Calculated properties

Formula & Space group & Case & Method & Remark & Result \\
\hline
AlCoRuNb & Pmmm, orthorhombic & - & HSEsol & - & density of states within about 0.2 eV of the Fermi energy 0.312 states/eV per atom; spin polarization near the Fermi level 77.45 %; maximum site-projected spin moment 1.567 Bohr magnetons \\
C12H10Cl2ZnN2O4 & P-1 & -3% uniaxial strain along [100] & PET-MAD-S 1.6+D3(BJ) (machine-learned potential) & - & atomic volume 10 Å^3/atom \\
C$_{9}$H$_{5}$N & P$\bar{1}$, triclinic & ε$_{biax}$ = -1.5% in the (001) plane & r²SCAN+D3(BJ) & - & distance from H to its farthest first-shell neighbor 1.085 Å; out-of-plane strain normal to (001) 1.184 % \\
IrRb$_{4}$S$_{4}$ & C2/m, monoclinic & - & HSE06 & not the ground state & maximum site-projected spin moment 1.476 Bohr magnetons \\
CuO$_{2}$F & C222$_{1}$, orthorhombic & ε$_{biax}$ = -1% in the (001) plane & vdW-DF-C09 & - & density of states within about 0.2 eV of the Fermi energy 0.223 states/eV per atom; strain energy E$_{s}$ 0.876 meV per atom; half-trace of the in-plane stress tensor (compression negative) -1.396 GPa \\
Fe$_{2}$Al$_{2}$BaO$_{7}$ & P6$_{3}$/m, hexagonal & at p = 4.5 GPa & r2SCAN & - & Voigt–Reuss–Hill shear modulus 73.80 GPa; VRH Young's modulus 193.4 GPa; elastic modulus C$_{11}$ 261.2 GPa; elastic modulus C$_{12}$ 134.5 GPa; elastic modulus C$_{13}$ 104.2 GPa; elastic modulus C$_{33}$ 321.6 GPa \\
TiNBr & R$\bar{3}$m, rhombohedral & (0001) plane strained biaxially by +1.5%, remaining dimensions unchanged & HSE06+D3(BJ) & - & calculated lowest direct bandgap 2.388 eV \\
Au$_{3}$Lu$_{2}$Y & P4/mmm, tetragonal & cell parameters taken from YSc$_{2}$Au$_{3}$ & PBEsol & - & calculated bandgap energy 0.0 eV \\
Zn$_{3}$Cd$_{2}$STe$_{4}$ & R3m, rhombohedral & - & Stillinger-Weber (force field) & - & atomic volume 28 Å^3/atom \\
Bi$_{3}$Ba$_{4}$LiO$_{12}$ & Im$\bar{3}$m, cubic & uniaxially strained by -1% along [111] & HSE06 & - & atomic volume 15 Å^3/atom \\
RuCrW$_{2}$N$_{4}$ & P3m1, trigonal & - & PBEsol & - & density of states within about 0.2 eV of the Fermi energy 0.574 states/eV per atom \\
NiCoRu$_{5}$ & R3m, rhombohedral & - & PET-OMat-S (machine-learned potential) & without LO-TO splitting & highest-frequency Γ mode without LO–TO splitting 251 cm^-1 \\